Nb3MoCo12 (P4/mmm)
functional: PET-OMat-S (machine-learned potential)
energy of formation: -0.12 eV per atom